HgGa4As4S (R3m, No. 160), mobile electrons; r²SCAN + SOC (remark: The undoped crystal's own electrons and holes change the coefficient by 10 μV/K or more up to 10¹⁸ per cm³ at 900 K, and the second set's often at heavier doping and lower temperature too. Those values hang on the gap, and on giving electrons and holes the same relaxation time. r2SCAN usually makes a gap too narrow. HSE06 gives these bands a gap of 1.01 eV); S (900 K, doping 1e+18 cm⁻³): -276 μV K⁻¹; S (900 K, doping 1e+19 cm⁻³): -130 μV K⁻¹
cubic lithium zinc antimonide; DFT (r2SCAN) (remark: without LO-TO splitting); highest optical phonon frequency at Γ: 291 cm⁻¹